Calculated properties

compound; symmetry; functional; formation energy [eV atom⁻¹]
GaCsTe₂; I4/mcm, no. 140; r2SCAN+rVV10; -0.9